| Compound | System | Theory | Remark | Result |
|---|---|---|---|---|
| bare RuAl(110) | ordered monolayer of the thiol C6H6S (R-SH → RS* + ½ H2, R = phenyl), 3.19 molecules per nm², 2 per cell | r²SCAN+rVV10 on rev-vdW-DF2 geometries | not checked against measurements; r2SCAN+rVV10's magnetism here may be an artefact; a ring has leant over, and binds through its carbons | reaction energy per molecule (from the uncoated surface and the gas, negative if favourable) -2.97 eV |
| clean (10-10) facet of AlN | ordered monolayer of the sulfonic acid C8H18O3S (R-SO3H → RSO3* + H*, R = octyl, H* on a surface anion), 3.24 molecules per nm², 1 per cell | BEEF-vdW on rev-vdW-DF2 geometries | not checked against measurements | reaction energy per molecule (from the uncoated surface and the gas, negative if favourable) -5.26 eV |
| bare Pt(111) | ordered monolayer of the phosphonic acid C18H39O3P (R-PO(OH)2 → RPO3H* + ½ H2, R = octadecyl), 3.75 molecules per nm², 1 per cell | rev-vdW-DF2 | not checked against measurements | reaction energy per molecule (from the uncoated surface and the gas, negative if favourable) -2.30 eV; reaction energy per area (from the uncoated surface and the gas, negative if favourable) -8.6 eV/nm²; work function of the uncoated surface 5.99 eV |
| clean (100) facet of TiN | ordered monolayer of the phosphonic acid C6H6F9O3P (R-PO(OH)2 → RPO3H* + ½ H2, R = 1H,1H,2H,2H-perfluorohexyl), 3.2 molecules per nm², 2 per cell | r²SCAN+rVV10 on rev-vdW-DF2 geometries | not checked against measurements | reaction energy per molecule (from the uncoated surface and the gas, negative if favourable) -3.82 eV; work function of the uncoated surface 2.79 eV |
| clean (10-10) facet of GaN | ordered monolayer of the phosphonic acid C2H7O3P (R-PO(OH)2 → RPO3H* + H*, R = ethyl, H* on a surface anion), 2.43 molecules per nm², 2 per cell | optB88-vdW on rev-vdW-DF2 geometries | not checked against measurements; protons moved, so the layer isn't quite the equation's product | reaction energy per molecule (from the uncoated surface and the gas, negative if favourable) -5.43 eV |
| Ir(111) (clean surface) | ordered monolayer of the amine C6H7N (R-NH2 → RNH2*, R = phenyl), 3.93 molecules per nm², 2 per cell | BEEF-vdW on rev-vdW-DF2 geometries | not checked against measurements; a thicker slab probably binds a little more strongly | reaction energy per molecule (from the uncoated surface and the gas, negative if favourable) -0.70 eV |
| bare Rh(111) | ordered monolayer of the carboxylic acid C7HF5O2 (R-COOH → RCOO* + ½ H2, R = pentafluorophenyl), 2.68 molecules per nm², 1 per cell | BEEF-vdW on rev-vdW-DF2 geometries | not checked against measurements | reaction energy per molecule (from the uncoated surface and the gas, negative if favourable) -0.93 eV; work function of the uncoated surface 5.35 eV |
| adsorbate-free wurtzite-structure ZnO(10-10) | ordered monolayer of the phosphonic acid C11H25O3P (R-PO(OH)2 → RPO3H* + H*, R = undecyl, H* on a surface anion), 2.98 molecules per nm², 1 per cell | r²SCAN+rVV10 on rev-vdW-DF2 geometries | not checked against measurements | reaction energy per molecule (from the uncoated surface and the gas, negative if favourable) -4.24 eV |
| Pd(111) (clean surface) | ordered monolayer of the phosphonic acid C6H7O3P (R-PO(OH)2 → RPO3H* + ½ H2, R = phenyl), 5.09 molecules per nm², 2 per cell | BEEF-vdW on rev-vdW-DF2 geometries | not checked against measurements; r2SCAN+rVV10's magnetism here may be an artefact; without spin, though the layer may be magnetic | reaction energy per molecule (from the uncoated surface and the gas, negative if favourable) -0.38 eV |
| Ni(111) (clean surface) | ordered monolayer of the carboxylic acid C9H18O2 (R-COOH → RCOO* + ½ H2, R = octyl), 4.81 molecules per nm², 1 per cell | r²SCAN+rVV10 on rev-vdW-DF2 geometries | not checked against measurements | reaction energy per molecule (from the uncoated surface and the gas, negative if favourable) -1.77 eV; work function of the uncoated surface 5.00 eV |
| Au(111) (clean surface) | ordered monolayer of the phosphonic acid C12H11O3P (R-PO(OH)2 → RPO3H* + ½ H2, R = biphenyl-4-yl), 3.43 molecules per nm², 1 per cell | rev-vdW-DF2 | not checked against measurements; without the herringbone reconstruction | reaction energy per molecule (from the uncoated surface and the gas, negative if favourable) -0.95 eV; reaction energy per area (from the uncoated surface and the gas, negative if favourable) -3.3 eV/nm²; work function of the uncoated surface 5.46 eV |
| Cu(100) (clean surface) | ordered monolayer of the phosphonic acid C12H24F3O3P (R-PO(OH)2 → RPO3H* + ½ H2, R = 12,12,12-trifluorododecyl), 4.51 molecules per nm², 2 per cell | rev-vdW-DF2 | not checked against measurements | reaction energy per molecule (from the uncoated surface and the gas, negative if favourable) -2.63 eV; reaction energy per area (from the uncoated surface and the gas, negative if favourable) -11.9 eV/nm²; work function of the uncoated surface 4.81 eV |